Computed values

Task: estimate the r2SCAN molecular dynamics result for the recoil ejection of Si from the surface of reconstructed, unterminated β-Si3N4(0001) slab (kick 50° from the outward normal at a random open azimuth to the Si atom, which has 3 Si-N bonds to the surface and lies 0.66 Å below the highest atom, 1.50 nm² cell at 0 K, one trajectory after a recoil of 22.33 eV, the departing fragment being the kicked atoms with any ligands that hung on them, less any that have broken away).
Answer: force pulling the departing fragment back (at 60.52 fs) -5.91 eV/Å, force pulling the departing fragment back (at 71.24 fs) 6.03 eV/Å and force pulling the departing fragment back (at 99.06 fs) -1.56 eV/Å